- Mg3Pt4Ge4 (Immm): r²SCAN mean Bader charge (Mg) 1.63 e, mean Bader charge (Pt) -1.55 e, mean Bader charge (Ge) 0.32 e
- Ni14GaAs (P4/mmm): r²SCAN mean Bader charge (Ni) -0.02 e, mean Bader charge (Ga) 0.42 e, mean Bader charge (As) -0.18 e